Calculated properties

r2SCAN+rVV10 gives ScCdAgBr6 (P-31c) an effective mass of holes in the a–b plane of 2.1 m_0 and an effective mass of holes in the c direction of 1.6 m_0.
DFT (r2SCAN) gives Sn4InCu3La2 (P-4m2) a V/N of 22.9 Å3/atom.
r2SCAN+U+rVV10 predicts that alpha-cobalt(II) iodide has a DOS effective mass m_d* of the conduction band of 18 m_0, a CB effective density of states at room temperature of 1.9e+21 cm⁻³, an energy distance to the next-lowest conduction band with the same spin orientation of 0.19 eV, a m_h of 1.6 m_0, a m_h* (DOS) of 6.8 m_0 and an effective density of states in the valence band at room temperature of 4.5e+20 cm⁻³.
DFT (r2SCAN) gives Al2PdCr (P4/mmm) a Pd quadrupolar coupling constant C_Q (absolute value) of 13.3 MHz, a highest-frequency Pd NQR line of 3.98 MHz, a principal EFG component V_zz at the Al site of 0.12 ×10²¹ V/m², an aluminum electric field gradient (EFG) asymmetry parameter of 0.00, an Al quadrupolar coupling constant C_Q (absolute value) of 0.431 MHz and a highest-frequency Al NQR line of 0.129 MHz.
DFT (r2SCAN) gives In5Ga2Sn (P-1) an average Bader charge of In of 0.11 e, an average Bader charge of Ga of -0.21 e and an average Bader charge of Sn of -0.13 e.
r2SCAN+U+rVV10 gives MoAg2CsBr8 (P-1) a net magnetic moment μ of 0.25 μB per atom.
r2SCAN shifted to the HSE06 gap predicts that Li2HgSiO4 (I-42m) has an ordinary refractive index at 589 nm of 1.94 and a refractive index for 589 nm light polarised parallel to the c-axis of 1.85.
DFT (r2SCAN) predicts that Mo2Rh3Pt3 (Pm) has a ratio of absorption cross-section to particle volume for a small sphere suspended in water at wavelengths of 400 to 700 nm of 6.1 μm²/μm³ and a ratio of absorption cross-section to particle volume for a small sphere suspended in water at wavelengths of 700 to 1350 nm of 2.8 μm²/μm³.
DFT (r2SCAN) gives NiMn3 (P4/mmm) an enthalpy of formation of -0.14 eV atom⁻¹.
DFT (r2SCAN) predicts that Ti6C3ON2 (C2/m) has a wavelength of the reflectance dip of 540 nm and a dip reflectivity R_dip of 28 %.
r2SCAN+rVV10 gives UAc2Sr3P6 (C2/m) a number of electrons in occupied 3p states per P atom of 4.1 and a mean energy of the filled phosphorus 3p states measured from the valence band edge of -1.23 eV.
DFT (r2SCAN) gives ordered SrMg0.5Zn1.5In2 (P-4m2) a modulus of rigidity of 23.2 GPa, a Young's modulus of elasticity of 59.8 GPa, a ν of 0.29, a ρ of 5.76 g cm⁻³, a bulk modulus under hydrostatic loading of 47.1 GPa and a universal anisotropy factor A_U of 0.71.